Si on C's site near the interface of SiO2 on 4H-SiC(11-20), 2.0 Å into the 4H-SiC from interface 2, at a site bonded to 4 Si by r²SCAN (remark: one site in one model; includes a wider rearrangement of the stack; not converged with the cell's size; its depth differs with its charge; the same calculation in HSE06 missed its lab check) -> (+2/0) charge transition level above the VBM of 4H-SiC 0.61 eV